Task: estimate the isotropic Eliashberg theory in r2SCAN result for Ti₄CN₃ (space group R-3m).
Answer: isotropic Eliashberg Tc 5.9 K

Q: What does isotropic Eliashberg theory in r2SCAN give for Sc₃GeS₂ (space group Immm)?
A: The isotropic Eliashberg Tc is 0.0 K.

Task: estimate the isotropic Eliashberg theory in r2SCAN result for LiSc₅Cd₆ (space group Immm).
Answer: isotropic Eliashberg Tc 0.0 K

Task: estimate the isotropic Eliashberg theory in r2SCAN result for Sc₅SiSe₄ (space group I4/m).
Answer: isotropic Eliashberg Tc 0.0 K

Q: What does isotropic Eliashberg theory in r2SCAN give for La₂Pt₄Cu₃ (space group Cmce)?
A: The isotropic Eliashberg Tc is 0.0 K.

Q: What does isotropic Eliashberg theory in r2SCAN give for Ti₂GaGe₃ (space group Amm2)?
A: The isotropic Eliashberg Tc is 0.0 K.

As measured, La3InO (Pm-3m) has a superconducting temperature of 10 K (perovskite).
Q: What does isotropic Eliashberg theory in PBEsol give for antiperovskite La3InO (space group Pm-3m)?
A: The isotropic Eliashberg Tc is 0.0 K.

Q: What does isotropic Eliashberg theory in r2SCAN give for CaPdSi (space group P2₁/c)?
A: The isotropic Eliashberg Tc is 1.3 K.